Computed values

DD-PBE0 on HSE06 geometries gives a calcium–tantalum defect pair (CaZr–TaZr) in monoclinic ZrO2 (charge -2, spin 1/2, about C1 symmetry, nucleus: Zr with 7 O at 2.07 to 2.27 Å, 3.46 Å from the atom with the most spin) (remark: hardly checked against measurements for such a metal; the isotropic part is numerically unsure by about 3 MHz; the isotropic part lacks core polarization) an isotropic ⁹¹Zr HFCC of -5.11 MHz.
PBEsol on HSE06 geometries gives a carbon–strontium defect pair (CO–SrHf) in HfZrO4 in Pc (polar orthorhombic phase, Hf and Zr in alternate (001) planes, charge +1, spin 1/2, on the O site with 2 Hf and 2 Zr at a mean 2.19 Å, about C1 symmetry, nucleus: Zr with 6 O at 2.03 to 2.31 Å and 1 C at 2.28 Å, 2.28 Å from the atom with the most spin) (remark: this charge is never the stable one; the isotropic part is numerically unsure by about 3 MHz; the isotropic part lacks core polarization) an isotropic ⁹¹Zr HFCC of -16.1 MHz.